According to B3LYP-D4/C-PCM, the first intermediate in the aqueous cleavage of the Si-O bond of Si(OSiH3)F2-OSiH3 (a cluster model of SiO2) by HF with HCl (3 further explicit waters, etchant at 1 mol/L, its parts already together, associative path; at this point: adduct) has a Si–O_LG distance (LG: leaving group) of 1.680 Å. According to r2SCAN, the recoil ejection of Si(OH) from the surface of Si(100)-(2×1), with one OH and one H on each dimer, and every OH on the same side of the row (center-of-mass impulse on Si(OH) along the outward normal, with its Si atom 2.04 Å below the highest atom and 3 Si-Si bonds to the substrate, cell area 1.18 nm², T = 0 K) (remark: Bader's method divides the host's own bonds unreliably) has a q(Si) of the kicked atom (Bader partitioning, before recoil) of 0.89 e and a mean Bader charge on the bonded Si neighbors before the kick of 0.19 e. According to r2SCAN, P substituting for O in tetragonal ZrO₂ has a QTAIM charge of the P atom with the defect in the +7 charge state of 3.78 e, a QTAIM charge of the P atom with the defect in the +1 charge state of -0.19 e and a QTAIM charge of the P atom with the defect in the -1 charge state of -1.35 e. According to LAK on r²SCAN geometries, SiC (polytype 3C, space group F-43m, dopant Al, Si-site dopant occupancy 6.25%, concentration 3.0×10²¹ cm⁻³) (neutral dopants in a periodic supercell, undoped r2SCAN lattice parameters, without SOC) (remark: the same calculation in HSE06 missed its lab check) has a Drude effective mass for an equal density of holes in the rigid bands of the undoped host of 0.736 m_e and an unscreened plasma energy E_p for an equal density of holes in the frozen band structure of the undoped crystal of 2.38 eV. According to harmonic transition-state theory on r²SCAN+rVV10//rev-vdW-DF2, WO* + * → W* + O* on W(110), with * a surface site (remark: the same calculation in rev-vdW-DF2 missed its lab check on barriers) has a lg(k_fwd/s⁻¹) at 200 °C of 4.9, a lg(k_fwd/s⁻¹) at 300 °C of 6.3, a lg(k_fwd/s⁻¹) at 400 °C of 7.2 and a log10 k_b (s⁻¹ per site, unit coverages) at 300 °C of 0.1. At the RPBE ΔSCF on r²SCAN+rVV10 geometries level, a C atom (bonded to 3 H and N; one of 4 alike) of intact adsorbed Hf(NEtMe)4 on pristine CoSi₂(111) terminated by a complete Si–Co–Si triple layer (adsorbate coverage of 0.91 per nm²) (remark: its lab check passed, but had no case like this) shows a C 1s BE (vs. E_F, one-point calibration to experiment) of 285.39 eV. At the LAK ΔSCF on r²SCAN geometries level, an O atom (neighbours Zn at 2.02 Å (which has 5 O), In at 2.22 Å (6 O), In at 2.24 Å (6 O), In at 2.32 Å (6 O); 2.56 Å from the defect) at interstitial H (charge -1; as H on metal; nearest metals Ga at 1.6 Å, In at 2.5 Å, In at 2.8 Å, In at 3.1 Å and Ga at 3.2 Å) in InGaZnO₄ in the amorphous phase (remark: not checked against measurements; a learned potential made the glass; usually not the lowest form at this charge; without the cell's charged background, about 0.2 eV higher per unit of positive charge) shows an O 1s binding energy relative to the average for oxygen in the defect-free film of -0.69 eV. According to RPBE//rev-vdW-DF2, H* + RuCl₂(CO)₃* → HCl* + RuCl(CO)₃* on Ru/Si-terminated CsCl-type RuSi(110) has a ΔE‡ from the separately adsorbed reactants of 0.90 eV. At the scalar-relativistic r²SCAN level, the boron–lead neutral-atom pair in isolation (lowest potential curve found, separated-atom asymptote set to zero) (remark: not checked against measurements) shows an interaction energy at a separation of 0.5 Å of 692.9 eV, an interaction energy at a separation of 0.6 Å of 398.5 eV and an interaction energy at a separation of 0.7 Å of 234.8 eV. According to r2SCAN, antimony-doped ZrO₂, monoclinic P21/c polymorph, 6.25% cation-site substitution, 1.56% of O sites vacant as compensation (fully relaxed, single Zr₃₀Sb₂O₆₃ SQS) has an average clamped static dielectric constant of 21.1, an ε_min^S (static, smallest principal value) of 18.1, an intermediate principal static dielectric constant at constant strain of 22.1 and a highest principal component of the static clamped-strain permittivity of 23.1. At the r²SCAN+rVV10 level, the reaction RuCp2 → Ru(C5H5)* + C5H5* (dissociative adsorption) on bare Ir(111) surface (surface cell area 1.02 nm²) (remark: not checked against measurements; crowded by its periodic images) shows a reaction energy ΔE, separated reactants → product of -3.15 eV. At the r²SCAN+rVV10 level, the reaction H* + H* → H2(g) (recombinative desorption) at the two atoms of one dimer (Ge-H and Ge-H) on Si₀.₇₅Ge₀.₂₅(001)-(2×1) at the Si in-plane lattice parameter (ε = −1.0%), otherwise clean (surface cell area 2.36 nm²) (remark: one random arrangement of the alloy; other bonds change too; the surface rearranged as it relaxed) shows a R(H-H) in the transition-state geometry, new bond of 1.07 Å, a transition-state interatomic distance of the Ge–H bond broken in the reaction, smaller of two values of 1.70 Å, a TS bond length of the longer of the two Ge–H bonds that are cleaved of 1.99 Å and a minimum possible magnitude of the imaginary frequency at the saddle point of 1157 1/cm. According to optB88-vdW//rev-vdW-DF2, the reaction Ru(dmbd)(CO)3* → Ru(CH3C(CH)C(CH2)CH3)(CO)3* + H* on Ru(0001) precovered with 5.0 O per nm² (1.59 nm² cell, dmbd: 2,3-dimethylbutadiene) (remark: the same calculation in rev-vdW-DF2 missed its lab check on clean surfaces' barriers) has an activation energy from the adsorbed reactant of 0.98 eV and a transition-state energy relative to the gas-phase reactant of -1.78 eV. At the PBEsol on r²SCAN+rVV10 geometries level, a substitutional Zr atom occupying the Hf site at the (011) wall between head-to-tail 90° domains in polar orthorhombic HfO₂ (Pca21) (twin variants related by abc → acb, charge state 0, defect coordinates (0, 0, 0) referred to the paraelectric parent cell, one defect in 74 Å² of wall, wall moves by O displacements within the original cation tetrahedra) (remark: not checked against measurements) shows an energy barrier for the domain wall to step through the defect in the easier direction of 0.071 eV, an energy barrier for the DW to step through the point defect, hard direction of motion of 0.084 eV, an overall activation energy for the domain wall to cross the defect, easier direction of 0.086 eV, an E_a for domain-wall motion past the defect (overall, hard direction) of 0.087 eV and a total barrier to moving the same area of domain wall with no defect present of 0.079 eV. According to r2SCAN, vacancy-mediated Rh self-diffusion in fcc Rh (path: a nearest-neighbour hop) (remark: the same calculation in PBEsol missed its lab check) has a volume of migration, defined as +∂E_m/∂p of 3.0 Å3, a lowest slope of migration energy vs. tensile biaxial strain in the (111) plane among hop orientations of -92 meV/%, a dE_m/dε for in-plane biaxial strain, (111) plane (ε > 0 in tension, max. over orientations) of -61 meV/%, a min. dE_m/dε over orientations (uniaxial stress ∥ [100], tensile ε > 0) of -130 meV/% and a (∂E_m/∂ε)_max over orientations, uniaxial stress along [100], tension positive of 34 meV/%. At the r2SCAN level, (110) cleavage of TaC in No. 225 (stepped cut, 4.46 × 6.31 Å cell) (remark: not checked against measurements; may depend on the slab's thickness; r2SCAN probably overstates the clean faces' magnetism) shows a Griffith work of fracture after relaxation (both fracture surfaces together, lowest-energy structure identified by r2SCAN) of 5.08 J m-2. According to HSE06, cerium-doped Hf₀.₅Zr₀.₅O₂ in the polar Pca2_1 phase, Ce on 25% of cation sites (fully relaxed, single Hf₁₂Zr₁₂Ce₈O₆₄ SQS) (remark: not checked against measurements; the polar phase is strongly distorted) has a bulk modulus (Voigt–Reuss–Hill average) of 206 GPa and a G_VRH of 92 GPa. According to r2SCAN, a freestanding (111) thin film (t = 3.1 nm) of Cu in No. 225 (15 atomic layers thick, top surface covered by an ordered nitrogen overlayer at 9 atoms nm⁻²) (remark: the adsorbed layer is unstable against desorbing as molecules) has an adsorbate height h_N measured from the film's topmost atom of 0.99 Å and a smallest N adatom–Cu nearest-neighbour separation of 1.81 Å. At the PBEsol on r²SCAN+rVV10 geometries level, a shorted capacitor of polar (Pca21) ZrO2 (001) between Cu(111) electrodes (8 cation planes thick, fcc Cu strained to fit the film, abrupt single-domain model, polarization counted from cubic fluorite) (remark: the same calculation in HSE06 missed its lab check) shows a φ_Bn at the interface where P points from the electrode into the film of 1.70 eV, a φ_Bn at the interface where P points from the film into the electrode of 1.99 eV, a hole barrier height for polarization directed away from the interface of 2.14 eV and a hole Schottky barrier height with polarization pointing toward the interface of 1.85 eV. At the CCSD(T)//PBE0-D3(BJ) level, the gas-phase reaction ZrMe4 + H2S → ZrMe3(SH) + CH4 (remark: not checked against measurements) shows a reaction enthalpy at 298 K of -144.8 kJ/mol. At the r²SCAN+rVV10//rev-vdW-DF2 level, the conversion of adsorbed C₂H₄ and adsorbed oxygen into adsorbed CH₂CH and adsorbed OH on Mo(110) (remark: the same calculation in rev-vdW-DF2 missed its lab check) shows a ΔE‡ from the separately adsorbed reactants of 1.51 eV. According to r²SCAN on HSE06 geometries, a Ta interstitial defect in beta-Si₃N₄ (charge +2, spin 3/2, about S6 symmetry, nucleus: Si with 4 N at 1.70 to 1.78 Å, 2.85 Å from the atom with the most spin, mean of 6 alike) (remark: the isotropic part lacks core polarization) has an isotropic hyperfine interaction with the ²⁹Si nucleus of -1.52 MHz and an anisotropic HF interaction constant b for ²⁹Si (defined by A∥ = a + 2b) of -0.51 MHz. At the HSE06 (partly with r²SCAN force constants) + T-matrix and Boltzmann transport level, Ti substituting for Al in B3 AlP (charge +1, defect conc. 1E20 cm-3, w/o free-carrier scattering) (remark: the same calculation in r2SCAN missed its lab check on dopants that give free carriers; the defect's scattering is probably a little low) shows a mode-averaged phonon-defect scattering rate at 1 THz with only the interatomic force constants (IFCs) perturbed of 0.15 ns⁻¹, a mode-averaged phonon-defect scattering rate at 1.5 THz with only the interatomic force constants (IFCs) perturbed of 0.83 ns⁻¹, a mode-averaged phonon-defect scattering rate at 2 THz with only the interatomic force constants (IFCs) perturbed of 2.9 ns⁻¹, a mode-averaged phonon-defect scattering rate at 3 THz with only the interatomic force constants (IFCs) perturbed of 19 ns⁻¹, a mode-averaged phonon-defect scattering rate at 4 THz with only the interatomic force constants (IFCs) perturbed of 55 ns⁻¹ and a mode-averaged phonon-defect scattering rate at 6 THz with only the interatomic force constants (IFCs) perturbed of 48 ns⁻¹. At the PBE0-D3(BJ)/SMD//B3LYP-D4 level, Si-F bond scission by H₃PO₄ in the halogen-etched Si model cluster Si(SiH₃)₃-F in water (extra explicit waters: 3, etchant: 1 M, mechanism: associative) (remark: this method missed its lab check; the change with temperature is unreliable) shows a log₁₀(k_TST/s⁻¹) per bond (80 °C, [etchant] = 1 M) of 1.5 and a log₁₀(k_TST/s⁻¹) per bond (160 °C, [etchant] = 1 M) of 1.6.